BaH5O3Cl (P4/nmm), strontium replacing barium (SrBa), 1 out of 4 by vdW-DF2 (remark: doubtful: it includes the strain energy of another functional's geometry) → substitution energy 0.26 eV
PtSi4P4 (P1), germanium replacing silicon (GeSi) (site 4 of 4), 1 out of 16 by PBEsol (remark: doubtful: the cell isn't fully relaxed) → substitution energy 0.38 eV
Nb2Ir2GaBi (Fdd2), Pd substituting for Ir, 1 in 8 by r2SCAN → substitution energy 1.38 eV
Ga2S3 (I41md), Co substituting for Ga, 1 in 16 by HSE06 → substitution energy 1.50 eV
CaGeO3 wollastonite, tin replacing germanium (SnGe) (site 2 of 3), 1 out of 6 by r2SCAN+D3(BJ)-ATM → substitution energy 1.49 eV
Nb4AlSnC2 (P-6m2), Ge substituting for C, 1 in 8 by PBEsol → substitution energy 3.63 eV
HfTiNiSi2 (hafnium titanium nickel silicide) (I-4m2), scandium replacing hafnium (ScHf), 1 out of 5 by r2SCAN → substitution energy -0.57 eV
Sn3Si5C6Ge2 (P1), aluminum replacing silicon (AlSi) (site 5 of 5), 1 out of 10 by r2SCAN → substitution energy -1.35 eV